DFT results

Formula, System, Method, Remark, "Height of the monolayer's topmost atom above that of the uncoated surface, excluding hydrogen atoms [Å]"
(111) face of bare copper, "ordered monolayer of the phosphonic acid C12H27O3P (R-PO(OH)2 → RPO3* + H2, R = dodecyl), areal density 4.55 nm⁻², 1-molecule supercell", rev-vdW-DF2, this kind of calculation missed its lab check, 15.0
(0001) face of bare cobalt, "ordered monolayer of the sulfonic acid C8H18O3S (R-SO3H → RSO3* + ½ H2, R = octyl), areal density 3.81 nm⁻², 1-molecule supercell", rev-vdW-DF2, this kind of calculation missed its lab check, 9.7
bare monoclinic ZrO2(-111), "ordered monolayer of the amine C12H27N (R-NH2 → RNH2*, R = dodecyl), 2.25 molecules per nm², 1 per cell", rev-vdW-DF2, this kind of calculation missed its lab check, 7.3
(001) face of bare monoclinic HfO2, "ordered monolayer of the carboxylic acid C19H38O2 (R-COOH → RCOO* + H*, R = octadecyl, H* on a surface anion), areal density 2.53 nm⁻², 2-molecule supercell", rev-vdW-DF2, this kind of calculation missed its lab check; includes a rearrangement of the surface, 12.0
bare α-Al2O3(0001), "ordered monolayer of the thiol C11H24OS (R-SH → RS* + H*, R = 11-hydroxyundecyl, H* on a surface anion), 5.11 molecules per nm², 1 per cell", rev-vdW-DF2, this kind of calculation missed its lab check, 15.8
pristine Cu2O(111), "ordered monolayer of the thiol C10H5F17S (R-SH → RS* + H*, R = 1H,1H,2H,2H-perfluorodecyl, H* on a surface anion), areal density 2.15 nm⁻², 2-molecule supercell", rev-vdW-DF2, this kind of calculation missed its lab check; a non-stoichiometric surface may be more stable; includes a rearrangement of the surface, 9.1
(001) face of bare monoclinic WO3, "ordered monolayer of the phosphonic acid C8H19O3P (R-PO(OH)2 → RPO3H* + H*, R = octyl, H* on a surface anion), areal density 1.84 nm⁻², 1-molecule supercell", rev-vdW-DF2, "this kind of calculation missed its lab check; protons moved, so the layer isn't quite the equation's product", 4.9
(110) face of bare molybdenum, "ordered monolayer of the phosphonic acid C6H6F9O3P (R-PO(OH)2 → RPO3H* + ½ H2, R = 1H,1H,2H,2H-perfluorohexyl), areal density 2.38 nm⁻², 1-molecule supercell", rev-vdW-DF2, this kind of calculation missed its lab check, 7.9
adsorbate-free anatase TiO2(101), "ordered monolayer of the phosphonic acid C12H11O3P (R-PO(OH)2 → RPO3H* + H*, R = biphenyl-4-yl, H* on a surface anion), areal density 5.17 nm⁻², 2-molecule supercell", rev-vdW-DF2, "this kind of calculation missed its lab check; not every molecule is bonded to the surface; protons moved, so the layer isn't quite the equation's product", 11.5
(110) face of bare tungsten, "ordered monolayer of the amine C4H11N (R-NH2 → RNH2*, R = butyl), areal density 3.54 nm⁻², 1-molecule supercell", rev-vdW-DF2, this kind of calculation missed its lab check, 5.3
bare Pt(111), "ordered monolayer of the thiol C11H24S (R-SH → RS* + ½ H2, R = undecyl), 5 molecules per nm², 1 per cell", rev-vdW-DF2, this kind of calculation missed its lab check, 14.0
α-SiO2(0001) (quartz) bearing 9.7 geminal Si-OH groups per nm², "ordered monolayer of the aminosilane C15H35NOSi (O-H* + R-SiMe2(NMe2) → O-SiMe2R* + HNMe2, R = 11-hydroxyundecyl), areal density 2.44 nm⁻², 2-molecule supercell", rev-vdW-DF2, this kind of calculation missed its lab check, 9.6
(0001) face of bare ruthenium, "ordered monolayer of the alcohol C8H18O (R-OH → RO* + ½ H2, R = octyl), areal density 3.97 nm⁻², 1-molecule supercell", rev-vdW-DF2, this kind of calculation missed its lab check, 9.0
(110) face of bare tantalum, "ordered monolayer of the thiol C4H10S (R-SH → RS* + ½ H2, R = butyl), areal density 4.35 nm⁻², 1-molecule supercell", rev-vdW-DF2, this kind of calculation missed its lab check, 6.2
bare TiN(100), "ordered monolayer of the thiol C2H6S (R-SH → RS* + ½ H2, R = ethyl), 3.74 molecules per nm², 1 per cell", rev-vdW-DF2, this kind of calculation missed its lab check, 3.7
H-terminated Si(100)-(2×1) (one H per dimer atom), "ordered monolayer of the alkene C8H7F9 (Si-H* + R-CH=CH2 → Si-CH2CH2R*, R = 1H,1H,2H,2H-perfluorohexyl), areal density 3.38 nm⁻², 2-molecule supercell", rev-vdW-DF2, this kind of calculation missed its lab check, 9.3